Sr2YSbO6 in P21/c, at 8 GPa by PBEsol (remark: doubtful) -> hole mass (harmonic mean over directions) 1.930 m_e
HfVRuNi in P4mm, on the lattice of HfTiRuNi by PBEsol -> net magnetic moment 0.19 μB per atom
SrGa2 in P6/mmm, hexagonal, under uniaxial strain of +1.5% in the [1-100] direction by MACE-MPA-0 (machine-learned potential) -> volume 26.3 Å³ per atom
TiNbV2N4 in P4/mmm, tetragonal, under biaxial strain of -2% in the (110) plane by r2SCAN -> lattice constant a 2.980 Å, lattice constant c 8.279 Å, density 6.747 g/cm³, mean distance to the nearest neighbour 2.041 Å, shortest distance from Ti to its first shell of neighbours 2.027 Å, longest distance from Ti to its first shell of neighbours 2.139 Å
SnHg3S4 in P-43m, cubic by HISS -> volume 27.3 Å³ per atom
Nb3Mo2Cu in P4/mmm by LDA -> density of states within about 0.2 eV of the Fermi level 0.784 states/eV per atom
In3B2SbAs4 in Imm2, orthorhombic by MACE-MPA-0 (machine-learned potential) -> volume 23.6 Å³ per atom
TaNb2CN2 in P3m1 by r2SCAN -> volume 11.1 Å³ per atom